Simulation summary

r2SCAN on HSE06 geometries run on hexagonal La2O3 (P-3m1), germanium-on-lanthanum substitution adjacent to a nitrogen-on-oxygen substitution, charge +1, spin 1/2, on the O site with 4 La at a mean 2.39 Å, about C1 symmetry, nucleus: La with 6 O at 2.36 to 2.69 Å and 1 N at 2.73 Å, 2.73 Å from the atom with the most spin (remark: this charge is never the stable one; the isotropic part lacks core polarization) finished: ¹³⁹La Fermi contact hyperfine coupling = 43.7 MHz, lanthanum-139 axial hyperfine parameter b (with A∥ = a + 2b) = 16.6 MHz